Computed values

Compound  Space group  System  Method  Remark  Electronic DOS in a window of about ±0.2 eV centered on the Fermi energy [states/eV per atom]
TiMoSi  Pnma  (001) surface plane, 16.1 Å film  r2SCAN+D3(BJ)-ATM  -  0.590
Ti5V3C2N2  Cm  (010) surface plane, 3.4 Å film  r²SCAN  -  0.889
MgYAuCu  F-43m  (110) surface, 7.1 Å film  GGA-PBEsol  doubtful  0.530
Rh5NiIn6  P2/m  (001) surface plane, 6.8 Å film  vdW-DF3-opt1  -  0.439
HfAlC2  P4/mmm  (110) surface, 9.0 Å film  r²SCAN  doubtful  0.542
Ni2Sn3  -  (0001) film, about 11 Å thick  HSE12  -  0.414
Ag8Cu  -  (100) film, about 9 Å thick ({731} on the underlying cubic axes), with Au for the outermost Ag  GGA-PBEsol  doubtful  0.271
Ti8In  I4/mmm  (100) surface plane, 13.3 Å film  r2SCAN+D3(BJ)-ATM  -  1.362